DFT results

Formula, Case, Method, Remark, Shortest Ru–Ru bond length [Å], d_max(Ru–Ru) [Å], Interatomic distance of the Ru-Co bond (substrate to adsorbate) [Å]
uncovered (0001) face of ruthenium, "surface Ru atom (bonded to 9 Ru, and to Co of the adsorbate; level with the adsorbate-free surface's top heavy atom) beside reacted CoCp(CO)2 (split into C6H5CoO (on Ru) and CO (on Ru)), adsorbed at an areal density of 0.99/nm²", r²SCAN+rVV10, other products may be lower, 2.57, 2.73, 2.48